DFT-PBEsol run on MnPd2In (Fm-3m), (110) surface, 6.7 Å film finished: vacuum work function = 4.56 eV
SevenNet-l3i5+D3(BJ) (machine-learned potential) run on La2PbI2 (P-3m1) finished: elastic constant C44 = 10.91 GPa, Poisson's ratio ν_H in the Hill approximation = 0.403
DFT-PBEsol run on InAl4Sb5 (I-4m2), (100) slab, 4.4 Å slab finished: conduction band minimum below the vacuum level = 3.96 eV
DFT-r2SCAN run on CaSnO3 (R-3), Ir on the Ca site, 1 out of 8 finished: ΔE_sub = 9.07 eV